Simulation summary

compound  symmetry  system  method  remark  result
α-quartz SiO₂  #154  As_Si-Hf_Si, ground-state structure at each charge state q  HSE06  not checked against measurements  trace of the relaxation volume tensor for q = +1, EF at the VBM 16.6 Å^3; ΔV_rel (q = +1, EF = EC) 33.4 Å^3; rate of change of the formation energy with equibiaxial tensile strain in (001), charge +1, Fermi level at the top of the valence band -55 meV/%; strain derivative of the defect formation energy for uniaxial stress along [100] (tensile strain positive), charge state +1, EF at the VBM, minimum over defect orientations -62 meV/%; maximum strain derivative of the defect formation energy over orientations, uniaxial tension along [100], charge state +1, Fermi level at the VBM 36 meV/%
HfZrO₄  #7  Sc_Hf-Ta_Hf, ordered alloy, lowest-energy configuration for each charge state  DD-r²SCAN  not checked against measurements  trace of the relaxation volume tensor for q = +1, EF at the VBM -2.8 Å^3; ΔV_rel (q = +1, EF = EC) -0.6 Å^3